Computed values

[r²SCAN ΔSCF] a-InGaO (In:Ga = 1:5), In atom (neighbours O at 2.07, 2.11, 2.16, 2.18, 2.24 and 2.24 Å; nearest metal Ga at 2.88 Å; 3.06 Å from the defect) at interstitial H (charge +1; as a hydroxyl; nearest metals Ga at 2.4 Å, Ga at 2.6 Å, Ga at 2.9 Å, Ga at 2.9 Å and In at 3.1 Å) (remark: not checked against measurements; a learned potential made the glass; includes a lasting rearrangement of the glass; without the cell's charged background, about 0.2 eV higher per unit of positive charge): core-level In 3d binding-energy shift (relative to its element's mean in the defect-free film) = -0.33 eV